Task: estimate the PBEsol result for VTaS₄ (space group P-1).
Answer: bulk modulus K 84 GPa

Q: What does PET-OMat-S (machine-learned potential) give for InGaSb2 (space group P-4m2)?
A: The bulk modulus K is 49 GPa.

Q: What does BEEF-vdW give for TlAgSe (space group P4/nmm)?
A: The bulk modulus K is 23 GPa.

Task: estimate the PBEsol result for SrAg₃Ga₂ (space group P6/mmm).
Answer: bulk modulus K 71 GPa